{"compound": "the reaction AlClI3* → AlClI2* + I* on Al-terminated Al3Ti(110)", "method": "harmonic transition-state theory on optB88-vdW//rev-vdW-DF2", "remark": "the same calculation in rev-vdW-DF2 missed its lab check on barriers; a bond is so stretched that an adsorbate may be little more than its pieces; further bonds break past the saddle", "log10(k_f/s⁻¹) at 200 °C": 12.1, "log10(k_f/s⁻¹) at 300 °C": 12.2, "log10(k_f/s⁻¹) at 400 °C": 12.2}
{"compound": "a-Si₃N₄ slab terminated by NH₂ (4.3 nm⁻²) and NH (4.3 nm⁻²)", "system": "reaction [C7H5O2]* + MoO2Cl2 → Cl* + [C7H5O2]MoO2Cl at a full inhibitor layer of benzoic acid (bound by PhCOOH + NH2* → C7H5O2* + NH3; 4.3 per nm²), 1.16 nm² cell, gas at 10 Pa", "method": "transition-state theory on r2SCAN+rVV10", "remark": "not checked against measurements; a higher saddle may lie on the way; its edge-sharing tetrahedra may be unusually reactive; one patch of a glass that a learned potential made; the slab has a lower form; with estimated vibrations", "log10 of the attempt frequency for reaction from the adsorbed state in s⁻¹ at 400 °C": 12.4, "base-10 logarithm of the unimolecular rate constant from the adsorbed state in s⁻¹ at 400 °C": -7.3}
{"compound": "amorphous InGaZnO_x (In/Ga/Zn molar ratio 1/3/6)", "system": "Zn atom (bonded to 5 O; 3.69 Å from the defect) at an O vacancy holding two H (charge 0; as two H on metals; the missing O was bonded to 1 Ga and 3 Zn; nearest metals Ga at 1.9 Å, Zn at 2.0 Å, Zn at 2.0 Å, Zn at 2.3 Å and Ga at 3.4 Å)", "method": "r²SCAN", "remark": "such values missed their lab check; a learned potential made the glass", "⁶⁷Zn quadrupolar coupling constant C_Q [MHz]": 14.9, "electric-field-gradient (EFG) asymmetry η": 0.35}
{"compound": "gas-phase dissociation SiH3(nPr)⁺ → SiH2(nPr) + H⁺", "method": "ωB97M-V//ωB97X-D3(BJ)", "remark": "not checked against measurements", "reaction energy for dissociation at 0 K [eV]": 7.78}
{"compound": "gas-phase dissociative electron attachment e⁻ + SnH(OMe)2 → Sn(OMe)2⁻ + H", "method": "ωB97M-V//ωB97X-D3(BJ)", "remark": "not checked against measurements", "0 K thermochemical limit for the reaction [eV]": 0.24}
{"compound": "low-cristobalite SiO₂(101) (single-silanol coverage: 4.9 nm⁻²)", "system": "band of the symmetric Si-O stretch of O bonded to two Si (mixed with the motion of the slab's own bonds; skeletal bend at Si bonded to C and three O; one mode per cell) at the reacting site after the step O-H* + SiPh(OMe)3 → O-SiPh(OMe)2* + MeOH, 1.6 nm² cell", "method": "r2SCAN+rVV10", "remark": "the product may have lower forms", "average bond length for the stretching mode [Å]": 1.613, "Cartesian spring constant between the bonded atoms along the internuclear axis [eV/Å²]": 26.7}
{"compound": "the gas-phase dissociative ionization e⁻ + aniline → C6H6N⁺ (SMILES [NH]c1ccccc1) + H + 2 e⁻", "method": "CCSD(T)//ωB97X-D3(BJ)", "0 K thermochemical limit for the reaction [eV]": 11.84}
{"compound": "gas-phase reaction CH2CHNCH2 → CH2CH + CH2N", "method": "r2SCAN-D4//PBE0-D3(BJ)", "remark": "not checked against measurements", "reaction enthalpy at 298 K [kJ/mol]": 341.7}
{"compound": "free-standing TiO₂(101) thin film (rutile, P42/mnm, 6 cation layers)", "system": "2×1 cell, with 2 HCl taken up on each face per 50 Å² cell", "method": "one-shot HSE06 on r2SCAN+rVV10 orbitals and geometries", "remark": "not checked against measurements; sensitive to the arrangement of H; the k-mesh can miss a band edge", "IP (average of both sides) [eV]": 8.80}
{"compound": "amorphous In-Ga-O with In:Ga = 3:1", "system": "O atom (bonded to 1 In and 2 Ga; 3.18 Å from the defect) at an O vacancy (charge 0; the missing O was bonded to 1 In and 2 Ga; nearest metals Ga at 1.6 Å, Ga at 1.9 Å, In at 2.0 Å, Ga at 3.2 Å and In at 3.2 Å)", "method": "r²SCAN", "remark": "such values missed their lab check; a learned potential made the glass", "¹⁷O NMR quadrupolar coupling parameter C_Q [MHz]": -3.91, "electric-field-gradient (EFG) asymmetry η": 0.64}
{"compound": "GaN", "space_group": "P63mc", "system": "As on N's site at the threading mixed (a+c) dislocation, Burgers vector 1/3⟨11-23⟩, line along [0001], glide plane (1-100), lowest core structure found, one defect per 10.4 Å of line", "method": "r²SCAN", "remark": "this method missed its lab check in Si; the core shifts or is rebuilt, so it depends on the defects' spacing; may not be converged with the cell's size", "defect–dislocation binding energy for q = 0, positive for attraction [eV]": 3.90, "defect–dislocation binding energy for q = +1, positive for attraction [eV]": 4.71}
{"compound": "amorphous InGaZnO_x (In/Ga/Zn molar ratio 4/2/3)", "system": "O atom (bonded to 1 In, 1 Ga and 2 Zn at 1.84 to 2.49 Å), defect-free, quenched sample 1", "method": "r²SCAN", "remark": "such values missed their lab check; a learned potential made the glass; the sign means little, as η is near 1", "¹⁷O NMR quadrupolar coupling parameter C_Q [MHz]": 2.82, "electric-field-gradient (EFG) asymmetry η": 0.90}
{"compound": "an intermediate of the gas-phase ligand exchange Ru(Me-amd)2(CO)2 + Si2H6 → RuH(Me-amd)(CO)2 + CH3NC(CH3)N(CH3)SiH2SiH3", "system": "singlet, with both the old and the new bonds; Me-amd: N,N'-dimethylacetamidinate", "method": "PBE0-D3(BJ)//ωB97X-D3(BJ)", "remark": "not checked against measurements", "relative enthalpy ΔH at 298 K (isolated reactants taken as zero) [kJ/mol]": -10.3}
{"compound": "the gas-phase dissociation C6HF5 → C6F5 + H", "system": "parent molecule: pentafluorobenzene", "method": "PBE0-D3(BJ)//ωB97X-D3(BJ)", "remark": "not checked against measurements", "bond dissociation energy at 0 K [eV]": 4.92}
{"compound": "bare Ru(0001) surface", "system": "HfCl4 adsorbed on a full inhibitor layer of methanesulfonic acid (bound by MeSO3H → CH3SO3* + ½ H2; 5.7 per nm²), less one molecule per cell,, 1.57 nm² cell", "method": "rev-vdW-DF2//r2SCAN+rVV10", "remark": "not checked against measurements; a better pose may have been missed; the inhibitors move aside, over an unknown barrier", "molecular ΔE_ads (negative for binding) [eV]": -1.36}
{"compound": "adsorbed W(CO)₆ on clean MgO(100)", "system": "coverage 0.71 per nm², intact", "method": "rev-vdW-DF2//r2SCAN+rVV10", "remark": "not checked against measurements", "E_ads (negative for stable adsorption) [eV]": -0.28}